Crystal & Space group & Method & Remark & Energy of mixing from MnB2 and WB2 in the P6/mmm structure [meV/atom] \\
\hline
WMnB4 & Immm & r²SCAN+rVV10 & doubtful: the cell and its end members may not have kept one structure & -47.12 \\